4H-SiC, interstitial O atom, 4H polytype, charge -1, spin 1/2, about Cs symmetry, nucleus: C with 4 Si at 1.88 to 1.89 Å, 4.47 Å from the atom with the most spin, mean of 2 alike | r2SCAN on HSE06 geometries (remark: this charge is never the stable one; probably depends on the cell's size; in a test radical the isotropic part was over 25% off the all-electron value) | A_iso(¹³C): 24.5 MHz | anisotropic ¹³C HFC A_aniso (A∥ = A_iso + 2A_aniso): 1.10 MHz